{"formula": "2H-AgInO2", "sg": "P63/mmc", "case": "(11-20) surface, ending in AgInO2 over AgInO2", "xc": "DFT-r2SCAN", "specific surface energy [J m⁻²]": 1.0}